## hydroxylated monoclinic HfO2(-111), with 2.3 terminal OH and 2.3 bridging OH per nm², surface O atom (bonded to 2 Hf, and to Ta of the adsorbate; 0.6 Å below the adsorbate-free surface's top heavy atom) beside intact adsorbed TaCl5, coverage 0.76 per nm²
r2SCAN on r2SCAN+rVV10 geometries results
remark: a bond of the surface opens
Bader charge of O (ground state): -1.20 e
Bader charge of O (with the core hole, counting its charge): -0.76 e

## alpha-quartz silicon dioxide (P3_221, #154), P(Si)–V(O), in the q = -1 charge state
r²SCAN results
Bader charge of O (one atom 1.6 Å from the defect's centre): -1.55 e
Bader charge of O (one atom 1.7 Å from the defect's centre): -1.55 e
Bader charge of Si (one atom 1.8 Å from the defect's centre): 2.95 e
Bader charge of O (one atom 2.2 Å from the defect's centre): -1.59 e
Bader charge of O (one atom 2.9 Å from the defect's centre): -1.60 e
Bader charge of O (one atom 3.0 Å from the defect's centre): -1.61 e

## bare a-InGaZnO4, surface O atom (bonded to 2 Ga, and to In of the adsorbate; 0.4 Å below the adsorbate-free surface's top heavy atom) beside intact adsorbed InEt3, 0.86 nm⁻² coverage
r2SCAN on r2SCAN+rVV10 geometries results
remark: one small patch, and a learned potential made the glass; at best metastable, as a reacted form is lower
Bader charge of O (ground state): -1.25 e
Bader charge of O (with the core hole, counting its charge): -0.77 e

## hydroxylated (001) face of monoclinic-phase ZrO2 bearing 7.5 bridging OH groups per square nanometer, surface O atom (bonded to 2 Zr, and to Hf of the adsorbate; 0.3 Å below the adsorbate-free surface's top heavy atom) beside the adsorbed product of the step O-H* + HfCl4 → O-HfCl3* + HCl, 0.93 nm⁻² coverage
r2SCAN on r2SCAN+rVV10 geometries results
remark: the product may have lower forms
Bader charge of O (ground state): -1.30 e
Bader charge of O (with the core hole, counting its charge): -0.80 e

## (0001)-oriented α-Al2O3 with its surface hydroxylated to 15.3 bridging OH per nm², surface O atom (bonded to H and Al, and to B of the adsorbate; donating 2 H bonds to O; 0.3 Å above the adsorbate-free surface's top heavy atom) beside intact adsorbed BMe3, 0.73 nm⁻² coverage
r2SCAN on r2SCAN+rVV10 geometries results
Bader charge of O (ground state): -1.51 e
Bader charge of O (with the core hole, counting its charge): -0.94 e